First-principles data

compound; symmetry; system; theory; remark; result
Ba4SeTe3; Cmmm; -1.6% biaxial strain in the (001) plane; N12; -; calculated band gap 1.61 eV
TaNi5; P-62m; -3% uniaxial strain along [0001]; EAM (force field); without LO-TO splitting; highest zone-center phonon 327 cm⁻¹